{"compound": "LaY2In3Te6", "space_group": "C2/m", "system": "Sb_Te (site 2 of 2), 1 in 18", "method": "GGA-PBEsol", "ΔE_sub [eV]": 1.04}
{"compound": "ordered Cs2.5K0.5Bi", "space_group": "P-6m2", "system": "Ba_K, 1 in 4", "method": "GGA-PBEsol", "ΔE_sub [eV]": -0.22}
{"compound": "ordered In0.5Al1.5BAs3", "space_group": "P1", "system": "Ga_B (site 1 of 2), 1 in 8", "method": "PET-OMAD-S (machine-learned potential)", "ΔE_sub [eV]": -2.20}
{"compound": "Y6Sb5Se", "space_group": "C2/m", "system": "As substituting for Sb (site 2 of 3), 1 in 15", "method": "r2SCAN+SOC", "remark": "doubtful: it includes the strain energy of another functional's geometry", "ΔE_sub [eV]": -0.74}
{"compound": "CaY2ZrAs4", "space_group": "P2/m", "system": "Ba_Ca, 1 in 4", "method": "MACE-MPA-0 (machine-learned potential)", "ΔE_sub [eV]": 1.33}
{"compound": "Lu4NiGa12", "space_group": "Im-3m", "system": "Hf_Lu, 1 in 8", "method": "r2SCAN-L", "remark": "doubtful: it includes the strain energy of another functional's geometry", "ΔE_sub [eV]": 0.95}
{"compound": "Pd6SiSb2", "space_group": "P31m", "system": "Pb_Sb, 1 in 12", "method": "rMS-RPBEl", "remark": "doubtful: it includes the strain energy of another functional's geometry", "ΔE_sub [eV]": 0.46}
{"compound": "Pt3Cu5", "space_group": "Cmmm", "system": "Li_Cu (site 1 of 3), 1 in 20", "method": "HSE", "ΔE_sub [eV]": -0.48}